First-principles data

r2SCAN+rVV10 run on Sr2Ni2Cu (R-3m) finished: layer thickness between outermost nuclei = 4.74 Å, layer strain when freed = 0.4 %, layer spacing in the crystal = 8.85 Å, shortest contact between layers = 4.03 Å